Simulation summary

With PBEsol, we obtain for the band of the O-H stretch of hydrogen-bonded OH bonded to Si (the lower in wavenumber of 2 such; one mode per cell) at the reacting site after the step Hf-O-H* + AlMe3 → Hf-O-AlMe2* + CH4 (earlier: HfCl4 binds at O-H and loses Cl as HCl, then H2O replaces the grafted group's Cl with OH, releasing HCl (three times)) on SiO2(101) (α-cristobalite, 4.9 single silanols/nm²) (1.6 nm² per periodic cell) (remark: such values missed their lab check in r2SCAN+rVV10; the product may have lower forms) a harmonic wavenumber of 2463 cm-1.
With r²SCAN, we obtain for a complex of an O substitutional on C and a C-on-Si antisite in 3C-SiC (3C polytype, charge +2, C3v symmetry, local vibrational mode: the only one, 2-fold degenerate) (remark: may lie within the host's longitudinal optical band) a harmonic wavenumber of 1013 cm-1 and a harmonic wavenumber (¹³C in place of ¹²C at the defect's C) of 993 cm-1.
Calculations on the band of the symmetric N-H stretch of NH2 bonded to Si (one mode per cell) at the reacting site after the step N-HfCl(NH2)2* + NH3 → N-Hf(NH2)3* + HCl (earlier: HfCl4 binds at N-H and loses Cl as HCl, then NH3 replaces the grafted group's Cl with NH2, releasing HCl (twice)) on (0001) face of beta-Si3N4 carrying 6.0 NH2 sites and 6.0 NH sites per nm² (1.5 nm² per periodic cell) with rev-vdW-DF2 (remark: such values missed their lab check in r2SCAN+rVV10; the product may have lower forms) yield a harmonic wavenumber of 3366 cm-1.
Calculations on the band of the O-H stretch of OH bonded to two Zr (one mode per cell) at the reacting site before the step O-H* + SiMe3(NMe2) → O-SiMe3* + HNMe2 on hydroxylated monoclinic ZrO2(001) slab carrying 7.5 bridging OH groups per square nanometer (1.1 nm² per periodic cell) with PBEsol (remark: such values missed their lab check in r2SCAN+rVV10) yield a harmonic wavenumber of 3699 cm-1.
With r²SCAN+rVV10, we obtain for the band of the Mo-N stretch of N bonded to two C and Mo (mixed with the skeletal bend at Mo bonded to three N and Si; symmetric N-C stretch of CH3 bonded to N; one mode per cell) at the reacting site after the step Si-H* + Mo(NtBu)2(NMe2)2 → Si-Mo(NtBu)2(NMe2)* + HNMe2 on dimerized Si(100) slab (2×1 reconstruction, one terminal H per dimer atom) (1.2 nm² per periodic cell) (remark: the product may have lower forms) a harmonic wavenumber of 588 cm-1 and a harmonic wavenumber with D in place of H of 541 cm-1.
Calculations on the band of the antisymmetric Pt-C stretch of CH bonded to two C and Pt (mixed with the skeletal bend at CH bonded to two C and Pt; one mode per cell) at the reacting site after the step Pt(MeCp)Me3 → C9H15Pt* + H* (Pt(MeCp)Me3 dissociates at a C-H bond of the ring's methyl) on Ir(111) surface with a (2×2) overlayer of O in fcc hollows at 0.25 ML coverage (1.0 nm² per periodic cell) with rev-vdW-DF2 (remark: such values missed their lab check in r2SCAN+rVV10; the product may have lower forms) yield a harmonic wavenumber of 291 cm-1.
With PBEsol, we obtain for the band of the O-H stretch of weakly hydrogen-bonded OH bonded to two Al (the lower in wavenumber of 2 such; one mode per cell) at the reacting site before the step O-H* + O-SiMe2(NMe2)* → (O)2SiMe2* + HNMe2 (earlier: SiMe2(NMe2)2 binds at O-H and loses NMe2 as HNMe2) on hydroxylated α-Al2O3(0001), with 15.3 bridging OH per nm² (1.4 nm² cell) (remark: such values missed their lab check in r2SCAN+rVV10) a harmonic wavenumber of 3724 cm-1.
With PBEsol at r²SCAN's lattice, we obtain for a complex of a Zn substitutional on Ga and an O substitutional on As in GaAs (charge 0, C3v symmetry, local vibrational mode: the 2nd highest of 2) (remark: may lie within the host's longitudinal optical band) a harmonic wavenumber (64-site cell, one k-point) of 278 cm-1.
With r²SCAN+rVV10, we obtain for the band of the skeletal bend at C bonded to two C, O and Ru (the 4th highest in wavenumber of 4 such; one mode per cell) at the reacting site after the step Cu(acac)2 → Cu(acac)* + acac* on bare ruthenium (0001) substrate (1.0 nm² per periodic cell) (remark: such values missed their lab check in r2SCAN+rVV10; the product may have lower forms) a harmonic wavenumber of 388 cm-1 and a harmonic wavenumber with D in place of H of 351 cm-1.
Calculations on Be on Ga's site next to interstitial F in wurtzite GaN (P63mc) (charge -1, Cs symmetry, local vibrational mode: the 2nd highest of 7) with r²SCAN (remark: may lie within the host's longitudinal optical band) yield a harmonic wavenumber of 782 cm-1.
Calculations on the band of the torsion of NH2 bonded to Al (mixed with the wag of NH2 bonded to Al; rock of NH2 bonded to Al; one mode per cell) at the reacting site before the step N-H* + MoO2Cl2 → N-MoO2Cl* + HCl on NH2/H-terminated AlN(10-10) (one NH2 on each surface Al, one H on each surface N) (0.9 nm² per periodic cell) with r²SCAN+rVV10 (remark: less sure, as it couples to atoms that were held) yield a harmonic wavenumber of 622 cm-1 and a harmonic wavenumber with D in place of H of 481 cm-1.
Calculations on a complex of a N substitutional on Te and an Al substitutional on Zn in ZnTe (charge 0, C3v symmetry, local vibrational mode: the 2nd highest of 4 found about its light atoms, 2-fold degenerate) with HSE06 at r²SCAN's lattice (remark: further local modes may be missing) yield a harmonic wavenumber (64-site cell, one k-point) of 458 cm-1.
Calculations on the band of the bend of OH bonded to two Hf and Mo (the lower in wavenumber of 2 such; one mode per cell) at the reacting site before the step O-H* + O-MoO2Cl* → (O)2MoO2* + HCl (earlier: MoO2Cl2 binds at O-H and loses Cl as HCl) on hydroxylated monoclinic HfO2(001), with 7.6 bridging OH per nm² (1.1 nm² cell) with rev-vdW-DF2 (remark: such values missed their lab check in r2SCAN+rVV10; less sure, as it couples to atoms that were held) yield a harmonic wavenumber of 583 cm-1.
Calculations on the band of the symmetric Hf-N stretch of N bonded to two C and Hf (mixed with the rock of CH3 bonded to N; symmetric N-C stretch of CH3 bonded to N; one mode per cell) at the reacting site after the step Si-H* + Hf(NMe2)4 → Si-Hf(NMe2)3* + HNMe2 on Si0.5Ge0.5(100)-(2×1), with one H on each dimer atom (1.2 nm² cell) with rev-vdW-DF2 (remark: one random arrangement of the alloy; the product may have lower forms) yield a harmonic wavenumber of 524 cm-1.
With PBEsol, we obtain for the band of the C-C stretch of CH3 bonded to C (mixed with the rock of CH3 bonded to C; the lower in wavenumber of 2 such; 2 modes per cell) at the reacting site after the step O-H* + Si(OEt)4 → O-Si(OEt)3* + EtOH on a-InGaZnO4 with 6.9 surface OH sites per nm² (1.2 nm² per periodic cell) (remark: such values missed their lab check in r2SCAN+rVV10; one small patch, and a learned potential made the glass; the product may have lower forms) a harmonic wavenumber (intensity-weighted mean) of 915 cm-1.
With rev-vdW-DF2, we obtain for the band of the rock of CH2 bonded to C and three Mo (one mode per cell) at the reacting site after the step Et* → CH2=CH2* + H* (earlier: Et is adsorbed alone) on bare Mo(110) (1.1 nm² cell) (remark: such values missed their lab check in r2SCAN+rVV10; the product may have lower forms) a harmonic wavenumber of 652 cm-1.
With PBEsol, we obtain for the band of the antisymmetric W-C stretch of C bonded to O and three W (mixed with the symmetric W-O stretch of O bonded to C and two W; the higher in wavenumber of 2 such; one mode per cell) at the reacting site after the step Mo(CO)6 → Mo(CO)5* + CO* on bare tungsten (110) substrate (1.1 nm² per periodic cell) (remark: such values missed their lab check in r2SCAN+rVV10; the product may have lower forms) a harmonic wavenumber of 415 cm-1.
Calculations on N on P's site next to O on P's site in zinc-blende GaP (F-43m) (charge -1, C1 symmetry, local vibrational mode: the 5th highest of 5) with r²SCAN (remark: the cell may be too small; may lie within the host's longitudinal optical band) yield a harmonic wavenumber of 420 cm-1, a harmonic wavenumber (¹⁸O in place of ¹⁶O at the defect's O) of 405 cm-1 and a harmonic wavenumber (¹⁵N in place of ¹⁴N at the defect's N) of 419 cm-1.
With r²SCAN+rVV10, we obtain for a gain peak (mostly the symmetric C-H stretch of CH3 bonded to N) in the infrared difference spectrum (after less before, reacting groups only, field normal to the surface, 20 cm-1 line width) of the step Hf(NMe2)4 → Hf(NMe2)3* + NMe2* on unpassivated Ge(100) reconstructed into asymmetric dimers with p(2×2) periodicity (1.3 nm² per periodic cell) (remark: the product may have lower forms) a harmonic wavenumber of 2951 cm-1.
Calculations on a N substitutional on S in zinc blende ZnS (No. 216) (charge -1, Td symmetry, local vibrational mode: the 2nd highest of 2, mostly of atoms other than the defect's N, in a phonon gap) with HSE06 at r²SCAN's lattice (remark: its lab check passed, but had no case like this) yield a harmonic wavenumber (64-site cell, one k-point) of 245 cm-1.
Calculations on C on La's site in hexagonal La2O3 (P-3m1) (charge +1, at a 4-fold site of O, 4-fold site of O and a 4-fold site of O, C1 symmetry, local vibrational mode: the 2nd highest of 6) with HSE06 at r²SCAN's lattice (remark: its lab check passed, but had no case like this; the structure may be metastable in r2SCAN) yield a harmonic wavenumber of 1380 cm-1.